Crystal; Symmetry; Case; Method; Remark; Result
InP; -; Si incorporated on the In sublattice next to a missing In atom (SiIn–VIn), charge -1, spin 1/2, about C1 symmetry, nucleus: In with 4 P at 2.54 to 2.61 Å, 2.55 Å from the atom with the most spin; r2SCAN on HSE06 geometries; "the isotropic part lacks core polarization; in a test radical the isotropic part was over 25% off the all-electron value"; "A_iso(¹¹⁵In) -93.6 MHz; axial hyperfine parameter b for indium-115 (with A∥ = a + 2b) 2.19 MHz"
monoclinic ZrO2; P2_1/c; Cu incorporated on the Zr sublattice (CuZr), charge -1, atom: O with 3 Zr at 2.04 to 2.18 Å, 3.1 Å from the defect; HSE06 ΔSCF on r2SCAN geometries; "such values missed their lab check; the ground state's spin is unsure"; "O 1s core-level shift relative to the same site in the perfect crystal -0.97 eV; ΔEB(O 1s) relative to the perfect-crystal O site average -0.72 eV"
hexafluoroacetylacetone (enol) adsorbed on GaN(0001), with NH2 on three in four of the top Ga atoms and NH3 on the rest; -; coverage 0.95 per nm², reacted: split into C5HO2F6 (unbound) and H (on N), 1 O-H bond opened; r2SCAN+rVV10; "not checked against measurements; the slab has an unscreened polarization field; other products may be lower"; reactive adsorption energy from the gas (negative if exothermic) -1.37 eV
isolated Al adatom on Cu(111) under 3% biaxial tensile strain; -; -; transition-state theory on PBEsol with r2SCAN+rVV10's prefactor; "not checked against measurements; only a scale, as the barrier is under 3 kT"; "Γ_hop per path in the easiest direction at 25 °C 5.3e+11 s⁻¹; Γ_hop per path in the easiest direction at 100 °C 7.3e+11 s⁻¹; Γ_hop per path in the easiest direction at 250 °C 1e+12 s⁻¹; Γ_hop per path in the easiest direction at 400 °C 1.3e+12 s⁻¹"
MgO; -; N incorporated on the O sublattice next to a missing O atom (NO–VO), charge +2, spin 1/2, about C2 symmetry, nucleus: O with 6 Mg at 2.09 to 2.12 Å, 3.03 Å from the atom with the most spin, mean of 2 alike; PBEsol on HSE06 geometries; -; "¹⁷O hyperfine coupling (Axx + Ayy + Azz)/3 -1.49 MHz; ¹⁷O dipolar hyperfine coupling T (A∥ = a_iso + 2T) -3.82 MHz; nuclear quadrupole coupling constant of ¹⁷O -0.29 MHz; spin-up minus spin-down electron count in the atom's Voronoi cell 0.022 electrons"
reaction SiHCl3* → SiCl3* + H* on Si-terminated Mo3Si(110) precovered with 3.7 N(CH3)2 per nm²; -; slab cell with a surface area of 1.35 nm²; harmonic transition-state theory on RPBE//rev-vdW-DF2; "the layer rearranges into a higher form than its reference, and a lower one may exist; the search may have missed a lower arrangement of the layer; any barrier to entering the layer is left out; may be too fast, as any rise to the separated fragments isn't counted"; log10 γ (reaction probability per gas-phase collision with the surface, no blocking by the layer, 300 °C) -17.5
insertion reaction GaF3 + SiHCl → Ga(SiHClF)F2 in the gas phase; -; -; ωB97X-D3(BJ); -; "internuclear separation of the reacting Ga–F bond in the first reactant 1.73 angstrom; Ga-F Mayer BO (reacting bond, reactant 1) 1.06; q(Ga) (Hirshfeld, reactant 1) 0.83 e"
Ge(100)-p(2×2) (clean, buckled dimers); -; reacted SF4 (split into F2S (on Ge) and 2 × F (on Ge)), at a coverage of 0.78/nm²; r2SCAN on r2SCAN+rVV10 geometries; other products may be lower; change in the vacuum energy level from the adsorbate-free to the adsorbate-covered surface 0.45 eV